At the DFT (r2SCAN) level, TaCoIrPt (Pmmm) shows a modulus of the cobalt nuclear quadrupole coupling e²Qq/h of 20.3 MHz and a highest Co NQR frequency of 4.05 MHz. At the DFT (r2SCAN) level, Y3CuIn3Ge2 (P-62m) shows a modulus of the germanium nuclear quadrupole coupling e²Qq/h of 49.3 MHz and a highest Ge NQR frequency of 8.22 MHz. At the DFT (r2SCAN) level, Sr₂ZnGe₃ (P6₃/mmc, hexagonal) shows a modulus of the zinc nuclear quadrupole coupling e²Qq/h of 33.9 MHz and a highest Zn NQR frequency of 10.2 MHz. At the DFT (r2SCAN) level, CoSbS (cobalt sulfoantimonide) (P2₁3, cubic) shows a modulus of the antimony nuclear quadrupole coupling e²Qq/h of 542 MHz, a highest Sb NQR frequency of 163 MHz, an electric field gradient Vzz at S of 3.53 ×10²¹ V/m², a η of the EFG at S of 0.00, a modulus of the sulfur nuclear quadrupole coupling e²Qq/h of 5.93 MHz and a highest S NQR frequency of 2.96 MHz. According to DFT (r2SCAN), SrSc₂Pt₂ (I4/mmm, tetragonal) has a modulus of the scandium nuclear quadrupole coupling e²Qq/h of 13.2 MHz and a highest Sc NQR frequency of 2.83 MHz. At the r²SCAN+rVV10 level, Cs2CuAuBr2Cl4 (I4/mmm) shows a modulus of the copper nuclear quadrupole coupling e²Qq/h of 27.4 MHz, a highest Cu NQR frequency of 13.7 MHz, an electric field gradient Vzz at Br of 28.0 ×10²¹ V/m², a η of the EFG at Br of 0.00, a modulus of the bromine nuclear quadrupole coupling e²Qq/h of 209 MHz and a highest Br NQR frequency of 105 MHz. According to DFT (r2SCAN), Zr₂TiS₄ (C2/m, monoclinic) has a modulus of the titanium nuclear quadrupole coupling e²Qq/h of 28.9 MHz and a highest Ti NQR frequency of 5.71 MHz. At the DFT (r2SCAN) level, ScMnZn₄ (F4̄3m, cubic) shows a modulus of the manganese nuclear quadrupole coupling e²Qq/h of 2.33 MHz, a highest Mn NQR frequency of 0.700 MHz, an electric field gradient Vzz at Zn of 0.19 ×10²¹ V/m², a η of the EFG at Zn of 0.34, a modulus of the zinc nuclear quadrupole coupling e²Qq/h of 0.558 MHz and a highest Zn NQR frequency of 0.164 MHz. According to DFT (r2SCAN), ScZrMn₄ (F4̄3m, cubic) has a modulus of the zirconium nuclear quadrupole coupling e²Qq/h of 11.4 MHz, a highest Zr NQR frequency of 3.43 MHz, an electric field gradient Vzz at Mn of 0.90 ×10²¹ V/m², a η of the EFG at Mn of 0.07, a modulus of the manganese nuclear quadrupole coupling e²Qq/h of 7.19 MHz and a highest Mn NQR frequency of 2.16 MHz. At the r²SCAN+U level, CuNiF6 (R-3) shows a modulus of the nickel nuclear quadrupole coupling e²Qq/h of 61.2 MHz, a highest Ni NQR frequency of 30.6 MHz, an electric field gradient Vzz at F of 18.0 ×10²¹ V/m² and a η of the EFG at F of 0.18. According to DFT (r2SCAN), Hf₂ZrNiPd₃As₄ (Pm, monoclinic) has a modulus of the nickel nuclear quadrupole coupling e²Qq/h of 8.30 MHz and a highest Ni NQR frequency of 4.29 MHz. According to DFT (r2SCAN), Rb₂KHoF₆ (P2₁/c, monoclinic) has a modulus of the potassium nuclear quadrupole coupling e²Qq/h of 0.838 MHz and a highest K NQR frequency of 0.447 MHz. According to r²SCAN+rVV10, TaOF₃ (tantalum oxide trifluoride) (Cmcm, orthorhombic) has a modulus of the oxygen nuclear quadrupole coupling e²Qq/h of 1.60 MHz and a highest O NQR frequency of 0.463 MHz. According to DFT (r2SCAN), BaSrGa3 (Cmcm) has a modulus of the strontium nuclear quadrupole coupling e²Qq/h of 6.09 MHz and a highest Sr NQR frequency of 0.974 MHz. According to DFT (r2SCAN), CaLa₂Ag₉ (R3̄m, rhombohedral) has a modulus of the lanthanum nuclear quadrupole coupling e²Qq/h of 23.9 MHz and a highest La NQR frequency of 5.12 MHz. At the DFT (r2SCAN) level, Ba₂CuZn₃Ga₄ (P4̄m2, tetragonal) shows a modulus of the copper nuclear quadrupole coupling e²Qq/h of 8.02 MHz and a highest Cu NQR frequency of 4.01 MHz. At the DFT (r2SCAN) level, TaIrCu (Imm2, orthorhombic) shows a modulus of the copper nuclear quadrupole coupling e²Qq/h of 3.06 MHz and a highest Cu NQR frequency of 1.53 MHz. At the DFT (r2SCAN) level, HfCuB (Cmcm, orthorhombic) shows a modulus of the copper nuclear quadrupole coupling e²Qq/h of 7.36 MHz, a highest Cu NQR frequency of 4.11 MHz, an electric field gradient Vzz at B of 0.34 ×10²¹ V/m², a η of the EFG at B of 0.40, a modulus of the boron nuclear quadrupole coupling e²Qq/h of 0.332 MHz and a highest B NQR frequency of 0.170 MHz. According to DFT (r2SCAN), La2VN3 (Immm) has a modulus of the vanadium nuclear quadrupole coupling e²Qq/h of 14.9 MHz and a highest V NQR frequency of 3.19 MHz. At the r²SCAN+rVV10 level, K₂Cu₂PdCl₆ (C2/m, monoclinic) shows a modulus of the copper nuclear quadrupole coupling e²Qq/h of 55.3 MHz and a highest Cu NQR frequency of 27.9 MHz. According to r²SCAN+rVV10, (NH₄)₂C₈O₄F₄ (C2/m, monoclinic) has a modulus of the nitrogen nuclear quadrupole coupling e²Qq/h of 0.133 MHz, a highest N NQR frequency of 0.121 MHz, an electric field gradient Vzz at F of 28.6 ×10²¹ V/m² and a η of the EFG at F of 0.18. At the r²SCAN+U level, AlTi₂O₅ (Cmcm, orthorhombic) shows a modulus of the titanium nuclear quadrupole coupling e²Qq/h of 24.4 MHz and a highest Ti NQR frequency of 5.03 MHz. At the DFT (r2SCAN) level, MgPd₆Sb (P4/mmm, tetragonal) shows a modulus of the antimony nuclear quadrupole coupling e²Qq/h of 9.20 MHz and a highest Sb NQR frequency of 2.76 MHz. At the DFT (r2SCAN) level, HfZrTi (P63/mmc) shows a modulus of the zirconium nuclear quadrupole coupling e²Qq/h of 19.9 MHz, a highest Zr NQR frequency of 5.97 MHz, an electric field gradient Vzz at Ti of -0.67 ×10²¹ V/m², a η of the EFG at Ti of 0.00, a modulus of the titanium nuclear quadrupole coupling e²Qq/h of 4.02 MHz and a highest Ti NQR frequency of 0.861 MHz.